## brookite (titanium dioxide)
HSE06 hybrid DFT results
calculated minimum direct energy gap: 3.788 eV
optical transition energy (median): 7.116 eV
lab value: band gap 3.2 eV (brookite)